SnO2 (space group P42/mnm) with 1.04% of the O atoms replaced by Cl (5.7×10²⁰ cm⁻³), neutral dopants in a periodic supercell, undoped r2SCAN lattice parameters, C2v site symmetry, without SOC by LAK on r²SCAN geometries (remark: not checked against measurements; another form is close in energy, and other methods may prefer it) => Fermi level position above the CBM 0.852 eV
In2O3 (Ia-3) doped on In sites at an atomic ratio W/(W + In) = 6.25% (1.9×10²¹ cm⁻³), periodic neutral impurity centers of point group 2, first coordination shell of 6 O, pristine r2SCAN lattice vectors, non-SOC calculation by TASK on r²SCAN geometries (remark: not checked against measurements; another form is close in energy, and other methods may prefer it) => Fermi level position above the CBM 1.493 eV
ZnO (P63mc) with Zr on 2.08% of the Zn sites (8.8×10²⁰ cm⁻³), periodic array of neutral dopants, at the undoped r2SCAN lattice, no spin-orbit coupling by r2SCAN (remark: not checked against measurements) => Fermi energy measured from the bottom of the conduction band for rigid filling of the undoped host bands with as many electrons 1.471 eV, DOS(EF) of the pristine host under equivalent rigid-band electron doping 2.6e+21 per eV per cm³
SnO2 (space group P42/mnm) with 1.56% of the O atoms replaced by F (8.6×10²⁰ cm⁻³), non-SOC calculation, ordered array of neutral impurities, host at its undoped r2SCAN lattice constants by r2SCAN (remark: not checked against measurements) => EF − EC (undoped host with the same number of electrons in jellium) 1.117 eV
InP (F-43m) with Te on 3.7% of the P sites (7.3×10²⁰ cm⁻³), periodic array of neutral dopants, at the undoped r2SCAN+rVV10 lattice, no spin-orbit coupling by LAK on r²SCAN geometries (remark: not checked against measurements; the sampled k-points may miss some valleys) => EF − EC (undoped host with the same number of electrons in jellium) 0.838 eV
β-Ga2O3:Ce (C2/m) with [Ce] = 1.6×10²¹ cm⁻³ (4.17% of the Ga sites), periodic supercell, dopant charge state q = 0, site next to 6 O, undoped r2SCAN cell parameters, site point group m, SOC not included by LAK on r²SCAN geometries (remark: not checked against measurements; dopant states pin the Fermi level, so the carrier count is an estimate) => Fermi energy measured from the bottom of the conduction band for rigid filling of the undoped host bands with as many electrons 0.364 eV, DOS(EF) of the pristine host under equivalent rigid-band electron doping 7.2e+20 per eV per cm³
InP (F-43m) with Te replacing 3.12% of the P atoms (6.1×10²⁰ cm⁻³), periodically repeated neutral impurity, at the pure host's r2SCAN+rVV10 lattice constants, SOC not included by r2SCAN (remark: not checked against measurements) => Fermi energy measured from the bottom of the conduction band for rigid filling of the undoped host bands with as many electrons 0.920 eV, DOS(EF) of the pristine host under equivalent rigid-band electron doping 3.7e+21 per eV per cm³
GaAs (F-43m) with Te replacing 3.7% of the As atoms (8.1×10²⁰ cm⁻³), non-SOC calculation, ordered array of neutral impurities, host at its undoped r2SCAN lattice constants by HSE06 on r²SCAN geometries (remark: not checked against measurements; the sampled k-points may miss some valleys) => Fermi level position above the CBM 0.748 eV
As-doped 3C-SiC (F-43m, 7.6×10²⁰ cm⁻³, 1.56% of C sites substituted), non-SOC calculation, ordered array of neutral impurities, host at its undoped r2SCAN lattice constants by r2SCAN (remark: not checked against measurements) => EF − EC (undoped host with the same number of electrons in jellium) 0.422 eV
heavily sulfur-doped InP (F-43m, 1.2×10²¹ dopant atoms/cm³ on 6.25% of the phosphorus sites), periodically repeated neutral impurity, at the pure host's r2SCAN+rVV10 lattice constants, SOC not included by TASK on r²SCAN geometries (remark: not checked against measurements; the band is ill-defined at some k-points; the sampled k-points may miss some valleys) => Fermi level position above the CBM 0.871 eV
Si3Ge:P (host space group P-4m2, [P] = 7.5×10²⁰ cm⁻³, 6.25% of Ge sites), ordered alloy, periodically repeated neutral dopants, lattice constants fixed at the undoped r2SCAN values, no SOC by LAK on r²SCAN geometries (remark: not checked against measurements; the sampled k-points may miss some valleys) => Fermi level position above the CBM 0.372 eV
C2/m β-Ga2O3 with 2.5% Hf substitution on the Ga sublattice (9.5×10²⁰ dopants/cm³), r2SCAN cell dimensions of the dopant-free crystal, periodic neutral dopants on 6-coordinate sites with O ligands, spin-orbit effects excluded by TASK on r²SCAN geometries (remark: not checked against measurements) => Fermi energy measured from the bottom of the conduction band for rigid filling of the undoped host bands with as many electrons 0.971 eV, DOS(EF) of the pristine host under equivalent rigid-band electron doping 1.8e+21 per eV per cm³
InGaZnO4 (R3m) with Zr on 11.1% of the In sites (1.4×10²¹ cm⁻³), crystal with Ga and Zn in separate layers, periodic array of neutral dopants, at the undoped r2SCAN lattice, no spin-orbit coupling by HSE06 on r²SCAN geometries (remark: not checked against measurements) => Fermi level position above the CBM 1.315 eV
InAs (F-43m) with Sn replacing 3.7% of the In atoms (6.6×10²⁰ cm⁻³), periodically repeated neutral impurity, at the pure host's r2SCAN+rVV10 lattice constants, SOC not included by LAK on r²SCAN geometries (remark: not checked against measurements; the band is ill-defined at some k-points; the Fermi level is uncertain; the sampled k-points may miss some valleys) => Fermi level position above the CBM 1.258 eV
rhombohedral (R3m) InGaZnO4 in which 6.25% of the In is replaced by Ti ([Ti] = 7.7×10²⁰ cm⁻³), crystalline, Ga and Zn in distinct layers, ordered neutral dopants, lattice constants fixed at pristine r2SCAN values, SOC neglected by LAK on r²SCAN geometries (remark: not checked against measurements; dopant states pin the Fermi level, so the carrier count is an estimate) => Fermi energy measured from the bottom of the conduction band for rigid filling of the undoped host bands with as many electrons 0.902 eV, DOS(EF) of the pristine host under equivalent rigid-band electron doping 1.4e+21 per eV per cm³
Ta-doped InGaZnO4 (R3m, 25% of Zn sites substituted, 3.1×10²¹ cm⁻³), crystal with separate Ga and Zn layers, neutral dopants in a periodic supercell, undoped r2SCAN lattice parameters, Cs site symmetry, without SOC by HSE06 on r²SCAN geometries (remark: not checked against measurements; another form is close in energy, and other methods may prefer it) => EF − EC (undoped host with the same number of electrons in jellium) 2.959 eV
4H-SiC (P63mc) with Sb on 0.781% of the Si sites (3.8×10²⁰ cm⁻³), periodic array of neutral dopants, site beside 4 C (hexagonal), at the undoped r2SCAN lattice, site symmetry 3m, no spin-orbit coupling by LAK on r²SCAN geometries (remark: not checked against measurements; another form is close in energy, and other methods may prefer it) => EF − EC (undoped host with the same number of electrons in jellium) 0.207 eV
3C-SiC (F-43m) with Te on 0.926% of the Si sites (4.5×10²⁰ cm⁻³), periodic array of neutral dopants, at the undoped r2SCAN lattice, no spin-orbit coupling by TASK on r²SCAN geometries (remark: not checked against measurements) => Fermi level position above the CBM 0.470 eV
Si3Ge (P-4m2) with Bi on 4.17% of the Si sites (1.5×10²¹ cm⁻³), ordered alloy, periodic array of neutral dopants, site beside 2 Si and 2 Ge, at the undoped r2SCAN lattice, site symmetry mm2, no spin-orbit coupling by LAK on r²SCAN geometries (remark: not checked against measurements; another form is close in energy, and other methods may prefer it; the sampled k-points may miss some valleys) => Fermi level position above the CBM 0.404 eV
3C-SiC (F-43m) with Te on 3.7% of the Si sites (1.8×10²¹ cm⁻³), periodic array of neutral dopants, at the undoped r2SCAN lattice, site symmetry -43m, no spin-orbit coupling by TASK on r²SCAN geometries (remark: not checked against measurements; another form is close in energy, and other methods may prefer it) => Fermi energy measured from the bottom of the conduction band for rigid filling of the undoped host bands with as many electrons 1.134 eV, DOS(EF) of the pristine host under equivalent rigid-band electron doping 5.6e+21 per eV per cm³
SnO2 (P42/mnm) with H on 3.12% of the O sites (1.7×10²¹ cm⁻³), periodic array of neutral dopants, at the undoped r2SCAN lattice, no spin-orbit coupling by LAK on r²SCAN geometries (remark: not checked against measurements) => EF − EC (undoped host with the same number of electrons in jellium) 1.542 eV
rhombohedral (R3m) InGaZnO4 in which 6.25% of the Zn is replaced by Zr ([Zr] = 7.7×10²⁰ cm⁻³), crystalline, Ga and Zn in distinct layers, ordered neutral dopants, lattice constants fixed at pristine r2SCAN values, SOC neglected by TASK on r²SCAN geometries (remark: not checked against measurements) => Fermi level position above the CBM 1.317 eV
3C-SiC:Bi (F-43m, [Bi] = 1.8×10²¹ cm⁻³, 3.7% of Si sites), non-SOC calculation, ordered array of neutral impurities, host at its undoped r2SCAN lattice constants by TASK on r²SCAN geometries (remark: not checked against measurements) => Fermi level position above the CBM 0.742 eV
3C-SiC:As (F-43m, [As] = 1.5×10²¹ cm⁻³, 3.12% of C sites), non-SOC calculation, ordered array of neutral impurities, host at its undoped r2SCAN lattice constants by LAK on r²SCAN geometries (remark: not checked against measurements) => Fermi energy measured from the bottom of the conduction band for rigid filling of the undoped host bands with as many electrons 0.627 eV, DOS(EF) of the pristine host under equivalent rigid-band electron doping 4e+21 per eV per cm³
InGaZnO4 (R3m) with Ce on 25% of the In sites (3.1×10²¹ cm⁻³), crystal with Ga and Zn in separate layers, periodic array of neutral dopants, at the undoped r2SCAN lattice, no spin-orbit coupling by LAK on r²SCAN geometries (remark: not checked against measurements; dopant states pin the Fermi level, so the carrier count is an estimate) => Fermi level position above the CBM 0.598 eV
3C-SiC (F-43m) with As on 3.12% of the Si sites (1.5×10²¹ cm⁻³), periodic array of neutral dopants, at the undoped r2SCAN lattice, no spin-orbit coupling by r2SCAN (remark: not checked against measurements) => Fermi level position above the CBM 0.632 eV
antimony-doped 4H-SiC (P6_3mc) containing 1.0×10²¹ cm⁻³ of substitutional Sb_C (2.08% of that sublattice), ordered array of neutral impurities on hexagonal (h) sites, 4 nearest-neighbor Si, pure host's r2SCAN lattice, local symmetry 3m, spin-orbit coupling neglected by HSE06 on r²SCAN geometries (remark: not checked against measurements; another form is close in energy, and other methods may prefer it) => Fermi energy measured from the bottom of the conduction band for rigid filling of the undoped host bands with as many electrons 0.329 eV, DOS(EF) of the pristine host under equivalent rigid-band electron doping 6.5e+21 per eV per cm³
N-doped 3C-SiC (F-43m, 4.5×10²⁰ cm⁻³, 0.926% of C sites substituted), non-SOC calculation, ordered array of neutral impurities, host at its undoped r2SCAN lattice constants by TASK on r²SCAN geometries (remark: not checked against measurements) => EF − EC (undoped host with the same number of electrons in jellium) 0.325 eV
P63mc phase of ZnO incorporating 2.6×10²¹ La atoms per cm³ in place of 6.25% of its Zn atoms, non-SOC calculation, ordered array of neutral impurities, host at its undoped r2SCAN lattice constants by LAK on r²SCAN geometries (remark: not checked against measurements; the Fermi level is uncertain) => Fermi level position above the CBM 1.651 eV
P63mc phase of GaN incorporating 2.7×10²¹ Si atoms per cm³ in place of 6.25% of its Ga atoms, non-SOC calculation, ordered array of neutral impurities, host at its undoped r2SCAN lattice constants by r2SCAN (remark: not checked against measurements) => EF − EC (undoped host with the same number of electrons in jellium) 1.897 eV
β-Ga2O3:Hf (C2/m) with [Hf] = 1.6×10²¹ cm⁻³ (4.17% of the Ga sites), periodic supercell, dopant charge state q = 0, site next to 6 O, undoped r2SCAN cell parameters, site point group m, SOC not included by r2SCAN (remark: not checked against measurements) => Fermi energy measured from the bottom of the conduction band for rigid filling of the undoped host bands with as many electrons 1.358 eV, DOS(EF) of the pristine host under equivalent rigid-band electron doping 2.3e+21 per eV per cm³
4H-SiC (P63mc) doped with 3.8×10²⁰ cm⁻³ P (0.781% of the Si sublattice), r2SCAN cell dimensions of the dopant-free crystal, periodic neutral dopants, k site 4-fold coordinated by C, local point group 3m, spin-orbit effects excluded by LAK on r²SCAN geometries (remark: not checked against measurements; another form is close in energy, and other methods may prefer it) => Fermi level position above the CBM 0.203 eV